DFT results

1. amorphous mixed oxide of indium, gallium and zinc in the atomic proportions 2:1:3, O atom (bonded to 2 In and 2 Zn at 1.95 to 2.26 Å), pristine structure from quench run 3: HSE06 on r2SCAN geometries (remark: such values missed their lab check; a learned potential made the glass) quadrupole coupling C_Q of ¹⁷O -2.79 MHz
2. amorphous mixed oxide of indium, gallium and zinc in the atomic proportions 2:1:1, O atom (bonded to 2 In, 1 Ga and 1 Zn; to 3 In without the defect; 3.93 Å from the defect) at an O vacancy (charge 0; the missing O was bonded to 3 In and 1 Zn; nearest metals In at 1.8 Å, Zn at 2.1 Å, In at 2.3 Å, In at 2.3 Å and Ga at 3.3 Å): r2SCAN (remark: such values missed their lab check; a learned potential made the glass) quadrupole coupling C_Q of ¹⁷O 2.62 MHz, field-gradient asymmetry η 0.55
3. amorphous gallium-zinc oxide (1:1 Ga:Zn), O atom (bonded to 1 Ga and 3 Zn; 3.32 Å from the defect) at an O vacancy holding one H (charge -1; as H on metal; the missing O was bonded to 2 Ga and 1 Zn; nearest metals Zn at 1.7 Å, Ga at 1.9 Å, Zn at 2.5 Å, Zn at 3.0 Å and Ga at 3.1 Å): r2SCAN (remark: such values missed their lab check; a learned potential made the glass; metals trap two of the electrons; includes a lasting rearrangement of the glass) quadrupole coupling C_Q of ¹⁷O 3.31 MHz, field-gradient asymmetry η 0.83
4. amorphous Ga$_{2}$O$_{3}$, O atom (bonded to 3 Ga; 3.26 Å from the defect) at interstitial H (charge +1; as a hydroxyl; nearest metals Ga at 2.4 Å, Ga at 2.5 Å, Ga at 2.7 Å, Ga at 3.0 Å and Ga at 3.5 Å): HSE06 on r2SCAN geometries (remark: such values missed their lab check; a learned potential made the glass; includes a lasting rearrangement of the glass) quadrupole coupling C_Q of ¹⁷O 4.80 MHz
5. amorphous gallium-zinc oxide (1:2 Ga:Zn), O atom (bonded to 3 Ga and 1 Zn; 2.68 Å from the defect) at interstitial H (charge -1; as H on metal; nearest metals Ga at 1.6 Å, Ga at 2.4 Å, Zn at 3.0 Å, Zn at 3.2 Å and Zn at 3.3 Å): HSE06 on r2SCAN geometries (remark: such values missed their lab check; a learned potential made the glass; usually not the lowest form at this charge; includes a lasting rearrangement of the glass) quadrupole coupling C_Q of ¹⁷O 3.71 MHz
6. amorphous indium-zinc oxide (1:2 In:Zn), O atom (bonded to 1 In and 3 Zn at 1.94 to 2.14 Å), pristine structure from quench run 5: HSE06 on r2SCAN geometries (remark: such values missed their lab check; a learned potential made the glass) quadrupole coupling C_Q of ¹⁷O -1.28 MHz
7. amorphous mixed oxide of indium, gallium and zinc in the atomic proportions 2:3:1, O atom (bonded to 3 In and 1 Zn; 2.73 Å from the defect) at an O vacancy with one H 6.0 Å away (charge -1; as H on metal; the missing O was bonded to 1 In and 2 Ga; the metals nearest to the vacant site are In at 2.0 Å, Zn at 2.3 Å, Ga at 2.5 Å, Ga at 3.0 Å and In at 3.1 Å): HSE06 on r2SCAN geometries (remark: such values missed their lab check; a learned potential made the glass; it may ionize in a larger cell; metals trap two of the electrons, and in HSE06 such forms are almost never as stable as charge +1) quadrupole coupling C_Q of ¹⁷O -2.04 MHz
8. amorphous In-Ga-Zn oxide (In:Ga:Zn = 5:1:6), O atom (bonded to 2 In, 1 Ga and 1 Zn; to 1 In, 1 Ga and 1 Zn without the defect; 2.93 Å from the defect) at interstitial H (charge -1; as a hydroxyl; nearest metals Zn at 2.4 Å, In at 2.4 Å, Zn at 2.4 Å, In at 2.5 Å and Zn at 2.9 Å): r2SCAN (remark: such values missed their lab check; a learned potential made the glass; the structure isn't a minimum in HSE06; it may ionize in a larger cell; metals trap two of the electrons, and in HSE06 such forms are almost never as stable as charge +1) quadrupole coupling C_Q of ¹⁷O 3.09 MHz, field-gradient asymmetry η 0.71
9. amorphous gallium-zinc oxide (2:1 Ga:Zn), O atom (bonded to 1 Ga and 2 Zn at 1.87 to 1.95 Å), pristine structure from quench run 8: r2SCAN (remark: such values missed their lab check; a learned potential made the glass) quadrupole coupling C_Q of ¹⁷O 5.19 MHz, field-gradient asymmetry η 0.17
10. amorphous indium-gallium oxide (2:1 In:Ga), O atom (bonded to 3 Ga; 2.49 Å from the defect) at an O vacancy holding one H (charge +1; as H on metal; the missing O was bonded to 2 In and 1 Ga; nearest metals Ga at 1.9 Å, In at 2.1 Å, In at 2.4 Å, Ga at 3.0 Å and In at 3.1 Å): r2SCAN (remark: such values missed their lab check; a learned potential made the glass) quadrupole coupling C_Q of ¹⁷O 5.59 MHz, field-gradient asymmetry η 0.48
11. amorphous mixed oxide of indium, gallium and zinc in the atomic proportions 4:1:1, O atom (bonded to 3 In and 1 Ga; 3.26 Å from the defect) at an O vacancy (charge 0; the missing O was bonded to 2 In and 1 Ga; nearest metals In at 1.3 Å, In at 1.9 Å, Ga at 2.6 Å, Zn at 3.1 Å and In at 3.9 Å): r2SCAN (remark: such values missed their lab check; a learned potential made the glass) quadrupole coupling C_Q of ¹⁷O -1.80 MHz, field-gradient asymmetry η 0.47
12. amorphous indium-zinc oxide (5:1 In:Zn), O atom (bonded to 4 In; 3.07 Å from the defect) at interstitial H (charge -1; as H on metal; nearest metals In at 1.9 Å, In at 2.0 Å, Zn at 2.7 Å, In at 3.2 Å and In at 3.4 Å): LAK on r2SCAN geometries (remark: such values missed their lab check; a learned potential made the glass; usually not the lowest form at this charge; the sign means little, as η is near 1) quadrupole coupling C_Q of ¹⁷O -1.91 MHz
13. amorphous indium-gallium oxide (1:5 In:Ga), O atom (bonded to 1 In and 2 Ga; 3.97 Å from the defect) at interstitial H (charge +1; as a hydroxyl; nearest metals Ga at 2.4 Å, Ga at 2.5 Å, Ga at 2.6 Å, In at 2.8 Å and Ga at 2.8 Å): LAK on r2SCAN geometries (remark: such values missed their lab check; a learned potential made the glass; the sign means little, as η is near 1) quadrupole coupling C_Q of ¹⁷O -4.06 MHz
14. amorphous gallium-zinc oxide (5:1 Ga:Zn), O atom (bonded to 3 Ga; 2.84 Å from the defect) at interstitial H (charge +1; as a hydroxyl; nearest metals Ga at 2.3 Å, Ga at 2.4 Å, Ga at 2.5 Å, Ga at 2.6 Å and Ga at 3.4 Å): LAK on r2SCAN geometries (remark: such values missed their lab check; a learned potential made the glass; includes a lasting rearrangement of the glass) quadrupole coupling C_Q of ¹⁷O 5.52 MHz
15. amorphous mixed oxide of indium, gallium and zinc in the atomic proportions 10:1:1, O atom (bonded to 3 In; 3.51 Å from the defect) at interstitial H (charge +1; as a hydroxyl; nearest metals Zn at 2.5 Å, In at 2.8 Å, In at 2.9 Å, In at 2.9 Å and In at 3.0 Å): HSE06 on r2SCAN geometries (remark: such values missed their lab check; a learned potential made the glass) quadrupole coupling C_Q of ¹⁷O 3.68 MHz
16. amorphous indium-gallium oxide (1:2 In:Ga), O atom (bonded to 1 In and 2 Ga; 3.48 Å from the defect) at interstitial H (charge +1; as a hydroxyl; nearest metals Ga at 2.5 Å, Ga at 2.7 Å, Ga at 2.7 Å, In at 2.7 Å and Ga at 3.3 Å): HSE06 on r2SCAN geometries (remark: such values missed their lab check; a learned potential made the glass) quadrupole coupling C_Q of ¹⁷O 5.43 MHz